Computed values

- C (Fd-3m), substitutional cerium atom (Ce_C): DD-RSH-CAM shortest Ce–C bond length, q = -1 2.00 Å, Δr(Ce) from the lattice site, q = -1 0.06 Å